First-principles data

Calculations on a (102)-oriented InSeS surface in P2_1/c with band alignment in G0W0 (on r²SCAN's bands) yield an ionization energy (G0W0) of 6.77 eV and a one-shot GW electron affinity at the most stable facet of 4.70 eV.
Calculations on a (11-20)-oriented LiGe3SbTe5 surface in R3m with band alignment in G0W0 (on r²SCAN's bands) yield an ionization energy (G0W0) of 5.39 eV and a one-shot GW electron affinity at the most stable facet of 4.36 eV.
With band alignment in G0W0 (on r²SCAN's bands), we obtain for a (010)-oriented ZnSbO2Cl surface in P2_1/m (atoms: as cut) an ionization energy (G0W0) of 6.85 eV and a G0W0 electron affinity of 2.23 eV.
With band alignment in G0W0 (on r²SCAN's bands), we obtain for a (20-1)-oriented KAgBi2O4 surface in C2/m an ionization energy (G0W0) of 4.17 eV and a one-shot GW electron affinity at the most stable facet of 0.94 eV.
With band alignment in G0W0 (on r²SCAN's bands), we obtain for the (010) surface of Sr2Ta2O7 in Cmcm (atoms: as cut) an ionization energy (G0W0) of 5.50 eV and a G0W0 electron affinity of 0.45 eV.
Calculations on a (101)-oriented Zn2GeSe4 surface in I-42m with band alignment in G0W0 (on r²SCAN's bands) yield an ionization energy (G0W0) of 7.00 eV and a G0W0 electron affinity of 4.12 eV.
With band alignment in G0W0 (on r²SCAN's bands), we obtain for the (120) surface of Ga2Sn2O7 in P21/c an ionization energy (G0W0) of 9.08 eV and a one-shot GW electron affinity at the most stable facet of 5.20 eV.
With band alignment in G0W0 (on r²SCAN's bands), we obtain for a (100)-oriented MgCdSe2 surface in P-4m2 (remark: from the mean of two faces 0.3 eV apart) an ionization energy (G0W0) of 7.33 eV and a one-shot GW electron affinity at the most stable facet of 4.25 eV.
With band alignment in G0W0 (on r²SCAN's bands), we obtain for a (0001)-oriented Sc2GeTe4 surface in R-3m an ionization energy (G0W0) of 5.87 eV and a one-shot GW electron affinity at the most stable facet of 4.65 eV.
With band alignment in G0W0 (on r²SCAN's bands), we obtain for a (01-11)-oriented hexagonal yttrium oxysulphide surface an ionization energy (G0W0) of 6.75 eV and a one-shot GW electron affinity at the most stable facet of 1.84 eV.
With band alignment in G0W0 (on r²SCAN's bands), we obtain for a (001)-oriented Ba2HfO4 surface in I4/mmm an ionization energy (G0W0) of 5.09 eV and a G0W0 electron affinity of -0.24 eV.
With band alignment in G0W0 (on r²SCAN's bands), we obtain for the (0001) surface of Sn2Sb2Te5 in P-3m1 an ionization energy (G0W0) of 5.03 eV and a one-shot GW electron affinity at the most stable facet of 4.54 eV.
With band alignment in G0W0 (on r²SCAN's bands), we obtain for a (33-1)-oriented MgBe2Se3 surface in Cc an ionization energy (G0W0) of 7.39 eV, a G0W0 electron affinity of 3.00 eV, a height of the G0W0 conduction band minimum above the proton reduction level at pH 7 of 1.03 eV, an O₂/H₂O redox energy at pH 7 relative to the G0W0 quasiparticle VBM of 2.13 eV and a limiting overpotential available for splitting neutral water at the most stable facet from one-shot GW of 1.03 eV.
Calculations on a (111)-oriented CaGa4O7 surface in C2/c with band alignment in G0W0 (on r²SCAN's bands) (remark: about 0.3 eV more on a face of like energy; a learned potential puts a cut that couldn't be used 0.21 J/m² lower) yield an ionization energy (G0W0) of 8.30 eV and a one-shot GW electron affinity at the most stable facet of 2.93 eV.
With band alignment in G0W0 (on r²SCAN's bands), we obtain for a (010)-oriented columbite magnesium niobate surface (remark: about 0.7 eV less on a face of like energy) an ionization energy (G0W0) of 8.79 eV and a G0W0 electron affinity of 3.22 eV.
Calculations on a (10-11)-oriented SrBi2O6 surface in P-31m with band alignment in G0W0 (on r²SCAN's bands) yield an ionization energy (G0W0) of 8.67 eV and a G0W0 electron affinity of 5.56 eV.
With band alignment in G0W0 (on r²SCAN's bands), we obtain for the (10-1) surface of KBiO2 in C2/c an ionization energy (G0W0) of 6.65 eV and a G0W0 electron affinity of 3.34 eV.
Calculations on a (11-20)-oriented BiHgO3 surface in R3 with band alignment in G0W0 (on r²SCAN's bands) yield an ionization energy (G0W0) of 6.56 eV and a G0W0 electron affinity of 4.95 eV.
With band alignment in G0W0 (on r²SCAN's bands), we obtain for a (100)-oriented lithium titanium silicate surface in P4/nmm an ionization energy (G0W0) of 7.97 eV and a G0W0 electron affinity of 1.52 eV.
With band alignment in G0W0 (on r²SCAN's bands), we obtain for a (101)-oriented ScAsTe surface in Pnma an ionization energy (G0W0) of 4.76 eV and a one-shot GW electron affinity at the most stable facet of 4.15 eV.
Calculations on a (110)-oriented cubic pyrochlore yttrium pyrogermanate surface with band alignment in G0W0 (on r²SCAN's bands) yield an ionization energy (G0W0) of 7.17 eV and a G0W0 electron affinity of 1.23 eV.
With band alignment in G0W0 (on r²SCAN's bands), we obtain for a (110)-oriented Ga7AlP8 surface in F-43m an ionization energy (G0W0) of 6.22 eV, a G0W0 electron affinity of 3.82 eV, a height of the G0W0 conduction band minimum above the proton reduction level at pH 7 of 0.21 eV, an O₂/H₂O redox energy at pH 7 relative to the G0W0 quasiparticle VBM of 0.96 eV and a limiting overpotential available for splitting neutral water at the most stable facet from one-shot GW of 0.21 eV.
With band alignment in G0W0 (on r²SCAN's bands), we obtain for a (010)-oriented dicalcium aluminate surface in Ima2 an ionization energy (G0W0) of 8.05 eV and a G0W0 electron affinity of 1.63 eV.
With band alignment in G0W0 (on r²SCAN's bands), we obtain for the (010) surface of La2Hf3O9 in C2/m (remark: a learned potential puts a cut that couldn't be used 0.31 J/m² lower; the crystal distorts in a learned potential) an ionization energy (G0W0) of 7.12 eV, a G0W0 electron affinity of 1.39 eV, a G0W0 valence band offset (hole barrier) from rutile TiO2 of -1.05 eV, a lower of the G0W0 electron and hole injection barriers from rutile TiO2 of -1.05 eV and an electron barrier height Φe from rutile-phase TiO2 for the most stable surface in G0W0 of 3.39 eV.